Simulation summary

r2SCAN meta-GGA run on low quartz (silicon(IV) oxide), Au substitutional on Si, charge -1, atom: Si with 4 O at 1.60 to 1.63 Å, 3.1 Å from the defect finished: Bader charge of Si (ground state) = 3.21 e, change in the Bader charge of Si (from the perfect crystal) = -0.02 e
r2SCAN on r2SCAN+rVV10 geometries run on clean α-Al2O3(0001), Si atom (in Br3Si; bonded to 3 Br, and to 3 O and Al of the surface) of reacted SiBr4 (split into Br3Si (on Al and O) and Br (on Al)), at a coverage of 0.73/nm² (remark: other products may be lower) finished: Bader charge of Si (ground state) = 2.82 e, Bader charge of Si (with the core hole, counting its charge) = 2.32 e, adsorbate's gain of Bader electrons with the core hole (which overstates the charge transfer) = 0.55
r2SCAN on r2SCAN+rVV10 geometries run on clean RuAl(110), Si atom (bonded to 2 H and 2 I) of intact adsorbed SiH2I2, at a coverage of 1.00/nm² (remark: at best metastable, as a reacted form is lower) finished: Bader charge of Si (ground state) = 2.17 e, Bader charge of Si (with the core hole, counting its charge) = 0.79 e, adsorbate's gain of Bader electrons with the core hole (which overstates the charge transfer) = 0.95
r2SCAN meta-GGA run on Cu (Fm-3m), cleavage through a sheet of Si on Cu sites in the (111) plane, 4.52 Si per nm² or 1 per 4 primitive cells of the plane, neutral cell, cut between atomic planes 2.06 Å apart, with Si in the crystal before cleaving finished: Bader charge of Si = 0.12 e, shortest Si-Cu distance = 2.525 Å, expansion normal to the sheet = 0.02 Å